HSE06 on r2SCAN geometries predicts that an O atom (bonded to 3 In and 1 Zn at 2.08 to 2.27 Å) in InGaZnO4 (amorphous, low density, 4.75 g/cm³) (quenched structure 3, no defects) (remark: such values missed their lab check; a learned potential made the glass) has a C_Q (e²qQ/h) of ¹⁷O of 2.03 MHz.